First-principles data

[GGA-PBE] B2NP (P3m1), (11-20) surface, 5.8 Å film: electron affinity χ = 4.4 eV
[LDA] Ga2NAs (#156), (11-20) surface plane, 3.6-Å-thick slab: electron affinity χ = 3.4 eV
[RPBE] Mg5ZnO6 (#12), (100) surface plane, 12.7-Å-thick slab: electron affinity χ = 1.2 eV
[revTPSS] Zr2S2TeSe, sheet: electron affinity χ = 5.3 eV
[HSE] nickel(II) bromide (NiBr2), S_Br in a sheet, 1 out of 24 (remark: doubtful: the run may have ended in a false, metastable or unconverged electronic or spin state): electron affinity χ = 5.7 eV
[vdW-DF] β-Sn3N4 (P63/m), (0001) surface, 3.5 Å film: electron affinity χ = 4.9 eV
[revPBE] MgLa2TiO6 (#14), (010) surface plane, 5.6-Å-thick slab: electron affinity χ = 1.6 eV
[GGA-PBE] carbon (C) (#148), (10-11) surface plane, 10.2 Å slab, dangling bonds saturated with H: electron affinity χ = 0.4 eV